formula; space group; system; theory; remark; result
LiRuO3; C2/m, monoclinic; -; r2SCAN; -; bulk modulus 103 GPa
LaCu2Al3; P6/mmm; neutral Al-on-Cu antisite, 72-atom cell, from the pure elements; r2SCAN; -; defect formation energy 0.6 eV
Ga5Al3P5As3; Pm, monoclinic; P-site S (site 5 of 5), 1 in every 10 substituted; vdW-DF2; -; energy of substitution 0.0 eV
MnCu2Ga (110) surface; Fm-3m, cubic; slab thickness = 8.3 Å; r2SCAN; -; work function 4.6 eV
In3Al4As5Sb2; Cm, monoclinic; In-site Cd (site 2 of 3), 1 in every 9 substituted; vdW-DF3-opt1; doubtful: it includes the strain energy of another functional's geometry; energy of substitution 0.7 eV
Nb3WMo2; Imma, orthorhombic; -; r2SCAN; -; density of states within about 0.4 eV of the Fermi energy 0.672 states/eV per atom
Fe2Zn2OTe3; P2221, orthorhombic; neutral Fe vacancy, 32-site supercell; PBEsol; -; "mean outward relaxation of the nearest neighbours around the defect -0.200 Å; max. displacement of host atoms 0.340 Å"
In5As2Sb3 (010) surface; Cm, monoclinic; slab thickness = 4.5 Å; r2SCAN; -; CBM depth below vacuum 3.6 eV